At the optB86b-vdW on r2SCAN geometries level, vacancy-mediated Sn diffusion in PtAl<sub>2</sub> [Fm-3m, cubic] (substitutional on the Al site, paired with V_Al) (remark: the same calculation in r2SCAN missed its lab check) shows an activation energy of diffusion at a fixed vacancy concentration of 0.71 eV. At the PBEsol on r2SCAN geometries level, Ti migration by the vacancy mechanism in NiSi2 [Fm-3m] (on Ni's site, paired with a vacancy of Ni) (remark: the same calculation in r2SCAN missed its lab check; an upper bound) shows an activation energy of diffusion at a fixed vacancy concentration of 1.31 eV.